Simulation summary

crystal  system  functional  remark  valence band splitting at the K point (top two bands) [meV]  avg. ESP at upper-layer atoms minus avg. ESP at lower-layer atoms [mV]
a bilayer of WSSe (Se-W-S from the bottom) on WSSe (S-W-Se from the bottom) in AbA BcB stacking  under a vertical pressure of 2 GPa, sites lettered from the bottom, anions in capitals  rev-vdW-DF2 with spin-orbit coupling  not checked against measurements  84  -57.7